Calculated properties

[r2SCAN+rVV10] amorphous phosphosilicate with a 1:8 phosphorus-to-silicon atom ratio (represented by Si32P4O74), reaction P-O + HF → P-F + H-O of one molecule with one P-O bond, at one 1.58 Å bond picked for a low transition state, with the attacked P bonded to 4 O, and the leaving O to 1 P and 1 Si at an angle of 137° to the bond, in the product (remark: the glass is a bond-switching model): distance of the departing oxygen atom from the attacked phosphorus atom = 3.05 Å, separation between the P under attack and the incoming molecule's F = 1.55 Å, distance between the attacking molecule's fluorine and the transferring hydrogen = 3.90 Å, distance d(O–H) between the leaving and transferred atoms = 0.98 Å
[r2SCAN+rVV10] borophosphosilicate glass with three B and two P to 14 Si (modelled as Si28B6P4O75), reaction P-O + HF → P-F + H-O of one molecule with one P-O bond, at one 1.56 Å bond picked for a low transition state, with the attacked P bonded to 4 O, and the leaving O to 1 P and 1 Si at an angle of 147° to the bond, in the product (remark: the glass is a bond-switching model): distance of the departing oxygen atom from the attacked phosphorus atom = 3.20 Å, separation between the P under attack and the incoming molecule's F = 1.54 Å, distance between the attacking molecule's fluorine and the transferring hydrogen = 3.85 Å, distance d(O–H) between the leaving and transferred atoms = 0.98 Å